Computed values

Calculations on oxygen vacancy with incorporated sulfur near the interface between amorphous Al2O3 and the amorphous SiO2 beneath it (within non-crystalline Al2O3, 0.6 Å from interface no. 1) with TASK (remark: one site in one model; one charge is only metastable; the glass itself may hold the carrier; includes a wider rearrangement of the stack; its depth differs with its charge; the same calculation in HSE06 missed its lab check) yield a transition level above valence band of amorphous Al2O3 (+3/+2) of -0.43 eV.
With DFT-HSE06, we obtain for near-interface Ge_Ga in an a-Al2O3/a-InGa3Zn2O8 stack (a-InGa3Zn2O8 side, 0.6 Å from interface 1, site with 4 O nearest neighbors) (remark: one site in one model; one charge is only metastable; the glass itself may hold the carrier; this method missed its lab check) a transition level above valence band of amorphous Al2O3 (0/-1) of 2.61 eV and a transition level below conduction band of amorphous Al2O3 (0/-1) of 2.83 eV.